{"compound": "MgCdZnSe2S", "space_group": "C2, monoclinic", "method": "SOGGA11-X", "calculated VBM–CBM gap [eV]": 4.36}
{"compound": "Sn4PtS9Se", "space_group": "P3m1, trigonal", "system": "V_Sn (q = 0) center (site 3 of 4), 45-atom supercell, referenced to the pure elements", "method": "r2SCAN+D3(BJ)", "ΔE_f [eV]": 3.64}
{"compound": "Ca2Pd2Ga", "space_group": "C2/c", "system": "(100) surface, 9.5 Å film", "method": "rev-vdW-DF2", "E_vac − E_F [eV]": 3.26}
{"compound": "NbRh7", "space_group": "Fm-3m", "system": "neutral C interstitial, 32-atom cell", "method": "HLE17", "electronic density of states near the Fermi level (within about 0.4 eV) [states/eV per atom]": 1.177}
{"compound": "CaZr2TeO8", "space_group": "Cmmm, orthorhombic", "method": "HSE06", "calculated width of the largest electronic gap close to E_F [eV]": 4.040, "calculated energy gap between occupied and unoccupied states [eV]": 4.040}
{"compound": "OsHCl6", "space_group": "C2/m, monoclinic", "system": "Ir_Os center, 1 of 4 replaced", "method": "r2SCAN+rVV10", "a [angstrom]": 6.147, "b lattice parameter [angstrom]": 10.43, "lattice parameter c [angstrom]": 6.017, "average nearest-neighbor distance at the 6-coordinate dopant site [angstrom]": 2.306, "ΔV/V (per-atom volumes) [%]": -0.928}
{"compound": "ZrTi5", "space_group": "P-62m, hexagonal", "system": "(10-10) surface, 4.4 Å thick film", "method": "r2SCAN", "E_vac − E_F [eV]": 3.37}
{"compound": "Y2FeIrGa4", "space_group": "Amm2", "system": "neutral Ir-on-Y antisite (next to 2 Fe, 10 Ga, 3 Ir and 2 Y), 32-atom cell", "method": "r2SCAN", "remark": "not the ground state", "average displacement of first-nearest-neighbor atoms away from the defect site [angstrom]": -0.075, "displacement d_max of the most displaced host atom [angstrom]": 0.373}